DFT results

Formula, Symmetry, Method, Result
In₃Pt₂Pd₇, Fmmm, r²SCAN, unscreened plasma energy of the conduction electrons 5.02 eV; smallest principal Drude plasma energy ħω_p 4.62 eV; negative of the ratio of the real to the imaginary part of the permittivity at 633 nm 0.29; solar energy absorption of an opaque layer 37 %; visible transmittance T_vis at a film thickness of 10 nm 23 %; spectral width of the hyperbolic regime 0.00 eV
Heusler GaTiRu₂, Fm3̄m, r²SCAN, unscreened plasma energy of the conduction electrons 4.64 eV; ħω of the lowest plasmon 10.23 eV; solar energy absorption of an opaque layer 47 %; visible transmittance T_vis at a film thickness of 10 nm 17 %; mean imaginary dielectric constant ε₂ due to interband transitions at wavelengths of 800 to 2500 nm 14